Computed values

tetragonal PbSi2N4 in I-42d, #122 | GGA-PBE | mean atomic volume 12 Å3/atom
rhombohedral Mg6ZnS7 in R-3m, #166 | PW91 | mean atomic volume 18 Å3/atom
CH in P-3m1 | DFT-LDA | mean atomic volume 6 Å3/atom
monoclinic In6AlSb7 in Cm, #8 | PET-OMat-S (machine-learned potential) | mean atomic volume 36 Å3/atom
tetragonal FeCoNiPt in P4/mmm, #123 | MACE-MPA-0 (machine-learned potential) | mean atomic volume 13 Å3/atom
hexagonal ordered Sc0.25Ga0.75N in P-6m2, #187, at 4.5 GPa | GFN1-xTB (tight binding) (remark: doubtful: it relaxed to a cell whose proportions differ from the given one's by over 8%) | mean atomic volume 11 Å3/atom
Hf2Nb2CrN5 in R3m, -1.5% biaxial strain in the (0001) plane | GGA-PBEsol | mean atomic volume 10 Å3/atom
ZrS2 in Fm-3m | MACE-MPA-0 (machine-learned potential) | mean atomic volume 20 Å3/atom